MS1 gives Mg4SnS5 (Immm) an atomic volume of 19.2 Å³ per atom.
r2SCAN+D3(BJ) predicts that rhombohedral BiAlO3 (No. 161) has a frequency of the lowest Γ-point optical mode (negative values denote imaginary frequencies) of 79.88 cm^-1, a mean high-frequency relative permittivity of 5.498, a direction-averaged n(0) of 2.345 and a birefringence Δn (n_e − n_o) of -0.059.
HISS gives LiScSTe (No. 156) a calculated E_g^dir of 2.707 eV, a harmonic mean of the directional hole effective masses of 0.336 m₀, a Voigt–Reuss–Hill shear modulus of 18.59 GPa, a Hill-averaged Young's modulus of 49.36 GPa, an elastic constant C11 of 96.79 GPa and an elastic constant C12 of 30.74 GPa.
r2SCAN+D3(BJ)-ATM predicts that CaBrF (No. 216) (remark: doubtful: the cell and its end members may not have kept one structure) has an energy of mixing ΔE_mix (reference states: CaF2 and CaBr2, both in space group Fm-3m) of 336.8 meV per atom.
r2SCAN predicts that B1 InN (remark: doubtful) has a unit cell dimension a of 4.655 Å and a mean nearest-neighbour distance of 2.328 Å.
r2SCAN predicts that PbCd3Se2S2 (No. 5) has a harmonic mean of the directional hole effective masses of 1.176 m₀, a maximum zone-centre phonon frequency ω_max of the modelled cell of 284.1 cm^-1 and an energy of mixing ΔE_mix (reference states: PbCd3Se4 and PbCd3S4, both in space group I-42m) of -5.377 meV per atom.
When unstrained BeSe (F-43m) is measured, the band gap is 4.2 eV. HSE06 predicts that B3 BeSe (+1% (001) biaxial strain) has a calculated energy band gap of 3.40 eV.
optPBE-vdW gives CaPtZn2 (No. 123) (remark: doubtful) a mean carrier speed at the Fermi energy of 7.690 10⁵ m/s.
PBEsol gives Ti2CN4 (P-3m1) a bulk modulus K of 185 GPa.
PBEsol gives B3N2P (No. 44) (+1.2% (100) biaxial strain) a strain-induced change in total energy of 4.890 meV per atom and an average of the two in-plane principal stresses (tension taken as positive) of 8.514 GPa.
PET-MAD-S 1.6 (machine-learned potential) gives Cu2SnO2 (No. 15) an atomic volume of 13.7 Å³ per atom.
rVV10 predicts that In2Al2SSe3 (Cm) has an enthalpy of formation of -0.67 eV/atom.
PBEsol gives TiCu2Al (No. 99) a bulk modulus K of 139 GPa.
r2SCAN gives BaPb2V6O18 (No. 5) (remark: doubtful) an effective mass of electrons of 3.32 m₀.
r2SCAN predicts that Nb3TiMo4 (No. 123) (remark: without LO-TO splitting) has a top zone-centre optical mode of 277 cm^-1.
HSE12s predicts that AgTl2AsTe2 (No. 119) has an atomic volume of 33.5 Å³ per atom.
ωB97X gives C2Cl4S2 (No. 14) a calculated energy band gap of 9.45 eV.
PBEsol gives BeAg2SnTe4 (No. 82) an effective mass of electrons of 0.18 m₀.
In the lab, unstrained BN (hexagonal, P63/mmc) shows a band gap of 6.4 eV (approximate). HISS gives w-BN (No. 186) (shear strain of +2.25% between the [1-100] and [11-20] directions) a calculated energy band gap of 7.19 eV.
PBEsol gives Co8SnGe (No. 12) a bulk modulus K of 162 GPa.
r2SCAN predicts that PtNi2 (No. 63) (remark: without LO-TO splitting) has a top zone-centre optical mode of 255 cm^-1.
mBEEF predicts that SnSi5C6 (P31m) has an effective mass of electrons of 0.39 m₀.
r2SCAN predicts that SrCd2O3 (No. 71) (lattice fixed to that of SrZn2O3) has a mean nearest-neighbour distance of 2.136 Å and a Cd-site bond length averaged over the 5 nearest neighbours of 2.138 Å.
r2SCAN+rVV10 gives RbNiSbF6 (No. 143) (remark: doubtful: it relaxed to a cell whose proportions differ from the given one's by over 8%) a net magnetic moment μ of 0.22 μB per atom.
OFR2 predicts that TiCu2Al3 (No. 123) has an enthalpy of formation of -0.29 eV/atom.
PET-MAD-S 1.6 (machine-learned potential) gives ZnHg4STe4 (No. 44) a bulk modulus K of 44 GPa.
r2SCAN predicts that Cr2Fe (No. 164) (under an applied pressure of 2.5 GPa) (remark: doubtful) has a net magnetic moment μ of 0.60 μB per atom.
r2SCAN predicts that Ca3SeC3 (P-6m2) (-2.25% uniaxial strain along [0001], other dimensions held) has a strain-induced change in total energy of 4.154 meV per atom and a uniaxial stress (tension positive) of -3.148 GPa.
HSE06 gives CaMo2O5 (P21/m) (+3% biaxial strain in the (100) plane) (remark: doubtful: the cell isn't fully relaxed) a calculated E_g^dir of 0.215 eV, a strain-induced change in total energy of 18.23 meV per atom and an average of the two in-plane principal stresses (tension taken as positive) of 7.140 GPa.
HSE06 gives TiNbGe (No. 59) (lattice fixed to that of TiMoGe) a density of states N(E) averaged over approximately E_F ± 0.2 eV of 0.465 states/eV per atom.
r2SCAN predicts that Ga4C3 (No. 166) has an enthalpy of formation of 0.41 eV/atom.
r2SCAN predicts that HfV4 (No. 12) (lattice fixed to that of HfNb4) has a density of states N(E) averaged over approximately E_F ± 0.2 eV of 1.752 states/eV per atom.